Computed values

Compound	Symmetry	Method	Result
PdV$_2$S$_5$	C2/m, monoclinic	r²SCAN	elastic constant C$_{11}$ 74.2 GPa; elastic constant C$_{12}$ 34.8 GPa; elastic constant C$_{13}$ 12.8 GPa; elastic constant C$_{22}$ 198 GPa; elastic constant C$_{23}$ 32.6 GPa; elastic constant C$_{33}$ 155 GPa
PtCrTaO$_6$	P4$_2$nm, tetragonal	r2SCAN+U	elastic constant C$_{11}$ 297 GPa; elastic constant C$_{12}$ 232 GPa; elastic constant C$_{13}$ 178 GPa; elastic constant C$_{33}$ 453 GPa; elastic constant C$_{44}$ 108 GPa; elastic constant C$_{66}$ 235 GPa
InGaS$_3$	Cmc2$_1$, orthorhombic	r2SCAN+rVV10	elastic constant C$_{11}$ 118 GPa; elastic constant C$_{12}$ 21.2 GPa; elastic constant C$_{13}$ 31.6 GPa; elastic constant C$_{22}$ 40.6 GPa; elastic constant C$_{23}$ 12.2 GPa; elastic constant C$_{33}$ 128 GPa
C$_{18}$H$_{22}$N$_4$O$_4$	P$\bar{1}$, triclinic	r2SCAN+rVV10	elastic constant C$_{45}$ -5.8 GPa; elastic constant C$_{46}$ -17.4 GPa; elastic constant C$_{56}$ 12.7 GPa
CaLaPdCu	Amm2, orthorhombic	r²SCAN	elastic constant C$_{11}$ 83.2 GPa; elastic constant C$_{12}$ 48.8 GPa; elastic constant C$_{13}$ 44.1 GPa; elastic constant C$_{22}$ 75.0 GPa; elastic constant C$_{23}$ 35.4 GPa; elastic constant C$_{33}$ 68.6 GPa
Ti$_2$PdPt$_2$	P4/mbm, tetragonal	r²SCAN	elastic constant C$_{11}$ 224 GPa; elastic constant C$_{12}$ 210 GPa; elastic constant C$_{13}$ 161 GPa; elastic constant C$_{33}$ 232 GPa; elastic constant C$_{44}$ 75.4 GPa; elastic constant C$_{66}$ 81.8 GPa
Ag5Co2F12	C2/m	r2SCAN+U	elastic constant C$_{44}$ 8.5 GPa; elastic constant C$_{55}$ 10.5 GPa; elastic constant C$_{66}$ 15.8 GPa; elastic constant C$_{15}$ 11.7 GPa; elastic constant C$_{25}$ 3.8 GPa; elastic constant C$_{35}$ -0.6 GPa
C$_6$H$_4$BCl$_3$N$_2$Se	C2/m, monoclinic	r2SCAN+rVV10	elastic constant C$_{44}$ 3.7 GPa; elastic constant C$_{55}$ 12.3 GPa; elastic constant C$_{66}$ 1.0 GPa; elastic constant C$_{15}$ 8.1 GPa; elastic constant C$_{25}$ -0.6 GPa; elastic constant C$_{35}$ -1.3 GPa
ordered SnTe$_{0.5}$Se$_{0.25}$S$_{0.25}$	P2/m, monoclinic	r2SCAN+rVV10	elastic constant C$_{44}$ 48.5 GPa; elastic constant C$_{55}$ 49.6 GPa; elastic constant C$_{66}$ 34.6 GPa; elastic constant C$_{15}$ -22.9 GPa; elastic constant C$_{25}$ 20.6 GPa; elastic constant C$_{35}$ 0.4 GPa
TiNiRhPt	Pmmm, orthorhombic	r²SCAN	elastic constant C$_{44}$ 171 GPa; elastic constant C$_{55}$ 151 GPa; elastic constant C$_{66}$ 152 GPa
RbKPbO$_3$	C2/c, monoclinic	r²SCAN	elastic constant C$_{44}$ 11.3 GPa; elastic constant C$_{55}$ 20.7 GPa; elastic constant C$_{66}$ 7.9 GPa; elastic constant C$_{15}$ -13.0 GPa; elastic constant C$_{25}$ -7.2 GPa; elastic constant C$_{35}$ -15.6 GPa
La3NiPt	P21/m	r²SCAN	elastic constant C$_{44}$ 19.3 GPa; elastic constant C$_{55}$ 19.2 GPa; elastic constant C$_{66}$ 15.0 GPa; elastic constant C$_{15}$ -5.8 GPa; elastic constant C$_{25}$ -0.4 GPa; elastic constant C$_{35}$ -8.8 GPa
ScAlSn	Cmcm, orthorhombic	r²SCAN	elastic constant C$_{11}$ 140 GPa; elastic constant C$_{12}$ 62.3 GPa; elastic constant C$_{13}$ 35.9 GPa; elastic constant C$_{22}$ 103 GPa; elastic constant C$_{23}$ 31.4 GPa; elastic constant C$_{33}$ 196 GPa
Sc$_{10}$Bi$_3$Te$_3$	P$\bar{6}$2m, hexagonal	r²SCAN	elastic constant C$_{11}$ 130 GPa; elastic constant C$_{12}$ 64.0 GPa; elastic constant C$_{13}$ 31.8 GPa; elastic constant C$_{33}$ 140 GPa; elastic constant C$_{44}$ 28.9 GPa
Ca$_2$Cu$_3$	Immm, orthorhombic	r²SCAN	elastic constant C$_{11}$ 104 GPa; elastic constant C$_{12}$ 54.0 GPa; elastic constant C$_{13}$ 36.0 GPa; elastic constant C$_{22}$ 92.0 GPa; elastic constant C$_{23}$ 32.0 GPa; elastic constant C$_{33}$ 71.5 GPa
C$_{24}$H$_{28}$N$_2$O$_6$	P$\bar{1}$, triclinic	r2SCAN+rVV10	elastic constant C$_{11}$ 15.9 GPa; elastic constant C$_{12}$ 6.8 GPa; elastic constant C$_{13}$ 8.6 GPa; elastic constant C$_{22}$ 37.7 GPa; elastic constant C$_{23}$ 11.4 GPa; elastic constant C$_{33}$ 23.5 GPa
rock-salt CdO	-	r²SCAN	elastic constant C$_{11}$ 223 GPa; elastic constant C$_{12}$ 113 GPa; elastic constant C$_{44}$ 52.5 GPa
Ca2SnRuO6	P21/c	r²SCAN	elastic constant C$_{44}$ 84.2 GPa; elastic constant C$_{55}$ 62.0 GPa; elastic constant C$_{66}$ 94.4 GPa; elastic constant C$_{15}$ -5.5 GPa; elastic constant C$_{25}$ -3.3 GPa; elastic constant C$_{35}$ 14.7 GPa
BaMg$_9$Ga$_3$	C2/m, monoclinic	r²SCAN	elastic constant C$_{46}$ 0.8 GPa
Ta2RuTe4	P-1	r2SCAN+rVV10	elastic constant C$_{11}$ 98.2 GPa; elastic constant C$_{12}$ 32.0 GPa; elastic constant C$_{13}$ 10.4 GPa; elastic constant C$_{22}$ 105 GPa; elastic constant C$_{23}$ 9.5 GPa; elastic constant C$_{33}$ 108 GPa
Ca$_2$GaIrO$_6$	C2/m, monoclinic	r²SCAN	elastic constant C$_{46}$ -12.8 GPa
K2AgPS4	P-1	r2SCAN+rVV10	elastic constant C$_{24}$ -2.1 GPa; elastic constant C$_{25}$ -2.5 GPa; elastic constant C$_{26}$ -6.4 GPa; elastic constant C$_{34}$ -0.1 GPa; elastic constant C$_{35}$ -4.8 GPa; elastic constant C$_{36}$ 3.6 GPa
BaAs$_2$	Pc, monoclinic	r2SCAN+rVV10	elastic constant C$_{11}$ 69.9 GPa; elastic constant C$_{12}$ 24.2 GPa; elastic constant C$_{13}$ 26.9 GPa; elastic constant C$_{22}$ 59.5 GPa; elastic constant C$_{23}$ 22.0 GPa; elastic constant C$_{33}$ 69.6 GPa
Hf2FePt	P4/mmm	r²SCAN	elastic constant C$_{11}$ 249 GPa; elastic constant C$_{12}$ 132 GPa; elastic constant C$_{13}$ 127 GPa; elastic constant C$_{33}$ 254 GPa; elastic constant C$_{44}$ 53.2 GPa; elastic constant C$_{66}$ 52.9 GPa